First-principles data

| crystal | space group | case | functional | remark | result |
|---|---|---|---|---|---|
| WS2 | P63/mmc | sheet, 3 layers | PET-OMat-S+D3(BJ) (machine-learned potential) | - | energy of cleavage 0.55 J/m^2 |
| iron distannide (101) | I4/mcm, #140 | 10.2 Å thick film | r²SCAN | not the ground state | magnetic moment 0.73 μB/atom |
| Ge7C | P3m1, #156 | V_Ge^0 defect (site 3 of 7), C-rich case, periodic cell with 32 atoms | revTPSS | doubtful: it includes the strain energy of another functional's geometry | energy of formation 1.51 eV |
| GeSi2N4 | R3m | O substituting for N (site 4 of 4), 1 in 16 | PBE+D3 | doubtful: it includes the strain energy of another functional's geometry | substitution energy -0.71 eV |
| AlGaNP | P3m1, #156 | V_N^0 defect (next to 4 Al), (0001) biaxial strain ε = -1% (indexed on the ordered crystal's axes), 32 atoms per cell | LDA | - | average nearest-neighbor outward relaxation at the defect site 0.012 Å; maximum host-atom displacement 0.225 Å |
| SnGeSb2 (110) | I-42d, #122 | 5.7 Å thick film | PBEsol | - | E_vac − E_F 4.38 eV |
| Al3NPAs (010) | Imm2, #44 | 5.5 Å thick film | MACE-MPA-0 (machine-learned potential) | - | surface energy per unit area 0.81 J/m^2 |
| AlInAsSb (11-20) | P3m1, #156 | 6.5 Å thick film | HSE06 | - | computed electronic band gap 1.24 eV |